Computed values

Within HSE06@PBE, orthorhombic InGa$_2$P$_3$(110) surface (Cmc2$_1$, No. 36) (3.9 Å film) is found to have a conduction band minimum below the vacuum level of 3.22 eV.

Within DFT-r2SCAN, a neutral native lead interstitial in rosiaite (PbSb$_2$O$_6$) (27-atom cell) is found to have a maximum host-atom displacement of 1.780 angstrom.

Within SCAN, diamond-cubic Ge (Fd-3m) is found to have a computed band gap of 0.00 eV.

Within SevenNet-l3i5 (machine-learned potential), tetragonal MoNi (P4/mmm, No. 123) is found to have a bulk modulus K of 281 GPa.

Within revPBE, a niobium substitutional on hafnium (site 1 of 2) in tetragonal Hf$_2$GeSiO$_8$ (I$\bar{4}$, No. 82) (1 in 4) is found to have a largest on-site spin moment of 0.796 Bohr magnetons.

Within LDA+U, MnCo2ZnF8 (Pm) (remark: doubtful: the cell isn't fully relaxed) is found to have a net magnetization of 0.92 Bohr magnetons per atom.

Within DFT-PBE, a titanium substitutional on lutetium in tetragonal LuCoMnSi$_2$ (I$\bar{4}$m2, No. 119) (1 in 5) is found to have a ΔE$_{sub}$ of 1.18 eV.

A gallium substitutional on aluminum in C15 CaAl$_2$ (Fd$\bar{3}$m, No. 227) (1 in 16) was studied in DFT-PBEsol, where its mean density of states in a window of roughly ±0.4 eV centred on E$_F$ equals 0.509 states/eV per atom.